DFT results

rutile GeO2 (P42/mnm), Si on Ge's site next to a vacancy of Ge, charge -4, C1 but nearly Cs symmetry, local vibrational mode: the only one, mostly of atoms other than the defect's Si by DFT (r2SCAN) (remark: its lab check passed, but had no case like this) -> harmonic wavenumber 976 cm^-1, wavenumber ν̃ in the harmonic approximation (Si-30 replacing Si-28 on the defect's Si site) 973 cm^-1, harmonic frequency ω with an O atom 1.66 Å away from the defect's Si labeled as ¹⁸O instead of ¹⁶O 941 cm^-1
reaction Ir(acac)3* → Ir(CH3C(O)CC(CH3)O)(acac)2* + H* on Ir(111) precovered with 3.7 NH per nm², 1.61 nm² cell, acac: acetylacetonate by rev-vdW-DF2 (remark: this method missed its lab check on clean surfaces' barriers; the layer rearranges into a higher form than its reference, and a lower one may exist; the search may have missed a lower arrangement of the layer) -> activation energy from the adsorbed reactant 0.58 eV
interstitial H in amorphous In-Zn oxide (In:Zn = 1:1), 162-atom sample no. 5, Fermi level at the conduction band minimum, against ½H2 by DFT (r2SCAN) (remark: a learned potential made the glass; not checked against measurements; the trap may ionise in a larger cell) -> minimum E_form over sites (q = -1, hydroxyl next to 2 trapped electrons) 0.48 eV
α-stannous oxide (P4/nmm), Ga_Sn defect, Δμi = 0 for all elements, relative to the elemental phases by rev-vdW-DF2 with HSE06 band edges (remark: an unsure finite-size correction; not checked against measurements) -> formation energy with the Fermi level at midgap 0.36 eV, most stable charge state with the Fermi level at midgap -1 e